formula  symmetry  case  functional  result
orthorhombic Cu2Au5Si  Cmcm, orthorhombic  -  r2SCAN  intraband plasma frequency 4.83 eV; √⟨v_F²⟩ 7.56 ×10⁵ m/s; interconnect figure of merit ρλ 16.9 ×10⁻¹⁶ Ω m²; lowest Drude plasma frequency 4.71 eV; largest principal plasma frequency 4.94 eV; ρ × λ (best axis) 16.3 ×10⁻¹⁶ Ω m²
monoclinic K2Zr(C2O4)3·2H2O  C2/c, monoclinic  -  r2SCAN+rVV10  electric field gradient Vzz at K 0.96 ×10²¹ V/m²; K quadrupolar asymmetry parameter ηQ 0.44; absolute value of eQV_zz/h at the potassium nucleus 1.40 MHz; maximum potassium nuclear quadrupole resonance (NQR) frequency 0.724 MHz; electric field gradient Vzz at Zr -3.99 ×10²¹ V/m²; Zr quadrupolar asymmetry parameter ηQ 0.50
tetragonal Ba5Si2Sb  I4/mcm, tetragonal  Sb-121 Mossbauer data  r2SCAN  isomeric shift of Sb referred to InSb 1.19 mm/s; Mössbauer quadrupole coupling of antimony -3.29 mm/s; electric field gradient Vzz at Sb 7.50 ×10²¹ V/m²; Sb quadrupolar asymmetry parameter ηQ 0.00
monoclinic Pd4Cu3In2  C2/m, monoclinic  -  r2SCAN  average interband contribution to Im(ε) in the 800–2500 nm range 20
Na6AtBr5  C2/m  -  HSE06  calculated min. direct gap 4.54 eV; calculated SOC-corrected band gap 3.92 eV; calculated smallest same-k valence-to-conduction gap with SOC 3.92 eV
tetragonal Ca2YbBN3  P4/mmm, tetragonal  -  r2SCAN  magnitude of ms(Yb) with SOC 0.15 μ_B
Ca2Pt6As  C2/m  -  r2SCAN  ħω_p (intraband, unscreened) 4.01 eV; minimum unscreened plasma energy over polarizations 3.48 eV; lowest volume plasmon energy Ep 12.18 eV; plasmonic figure of merit −ε′/ε″ at 633 nm 0.37; solar absorptivity of the opaque material 39 %; visible light transmission (VLT) through a 10 nm film 27 %
Cu11Ga  Cmmm  -  r2SCAN  formation energy -0.03 eV atom⁻¹